Simulation summary

According to PBEsol, La2CrMoO8 in C2, no. 5 (+2% [001] uniaxial strain) has a maximum atom-resolved spin moment of 1.425 μ_B and an energy relative to the unstrained structure of 0.415 meV per atom. At the LDA (VWN) level, Mo3Ru in P4/mmm (on the lattice of Ta3Ru) shows a density of states N(E) averaged over approximately EF ± 0.2 eV of 1.315 states/eV per atom and a mean carrier speed at the Fermi energy of 3.019 10⁵ m/s.